Calculated properties

Calculations on the reaction O-SiMe2(NMe2)* + O → O-SiMe2(NMeCH2)* + OH (hydrogen abstraction by a radical; following O-H* + SiMe2(NMe2)2 → O-SiMe2(NMe2)* + HNMe2; the grafted Si is bonded to one O of the surface) on α-cristobalite SiO2(101) surface with a single-silanol density of 4.9 nm⁻² (slab model with a 1.63 nm² lateral cell) with r²SCAN+rVV10 (remark: not checked against measurements) yield a reaction energy (from the separated reactants to the separated products) of -0.53 eV. Calculations on the step from cyclo[C(CHCH3)CHCHCHCH]* and O* (initial state) to cyclo[C(CHCH2)CHCHCHCH]* and OH* (final state) on the Ru(0001) facet with optB88-vdW//rev-vdW-DF2 (remark: not checked against measurements) yield a reaction energy (each species adsorbed separately) of 0.43 eV. With optB88-vdW//rev-vdW-DF2, we obtain for the dissociation of adsorbed RhCl2 into adsorbed RhCl and Cl on O-precovered Rh(111) (9.9 O atoms per nm²) (slab area 1.01 × 10⁻¹⁴ cm² per cell) (remark: this method puts whole depositions too far uphill; the layer rearranges into a higher form than its reference, and a lower one may exist; the search may have missed a lower arrangement of the layer) a reaction energy (each species adsorbed separately) of 0.49 eV. With rev-vdW-DF2, we obtain for the decomposition of adsorbed hexafluoroacetylacetonate to adsorbed CF3C(O)CC(CF3)O and adsorbed H on Ir(111) (hfac: hexafluoroacetylacetonate) (remark: not checked against measurements) a reaction energy (each species adsorbed separately) of -0.09 eV. Calculations on Cl abstraction from SiCl2N(C(CH3)(NCH3))(CH3)* by the Si-terminated CoSi2(111) surface to give SiClN(C(CH3)(NCH3))(CH3)* and Cl* with rev-vdW-DF2 (remark: not checked against measurements) yield a reaction energy (each species adsorbed separately) of 0.21 eV. With optB88-vdW//r²SCAN+rVV10, we obtain for the reaction Mo(CO)6 → Mo(CO)5* + CO* at a full inhibitor layer of methanethiol (bound by MeSH → CH3S* + ½ H2; 8.1 per nm²) on clean (110) facet of W (1.48 nm² of surface per supercell) (remark: not checked against measurements; other bonds change too; the inhibitors move aside, over an unknown barrier) a reaction energy (from the separated reactants to the adsorbed products) of 1.42 eV. With r²SCAN+rVV10, we obtain for the reaction MoF6 → MoF5* + F* (dissociative adsorption) on unpassivated Mo(110) surface (slab model with a 1.12 nm² lateral cell) (remark: not checked against measurements; a structure isn't fully relaxed; other bonds change too) a reaction energy (from the separated reactants to the product) of -5.63 eV. Calculations on the dissociation step *Co(CH2CHCH)(CO)3 → *Co(CO)3 + *CH2CHCH on the (110) facet of CoAl terminated by both Al and Co with r²SCAN+rVV10//rev-vdW-DF2 (remark: this method puts whole depositions too far uphill; the energy of spin polarization is rev-vdW-DF2's; the program warned about an electronic state; the slab's lower magnetic state isn't used) yield a reaction energy (each species adsorbed separately) of -0.06 eV.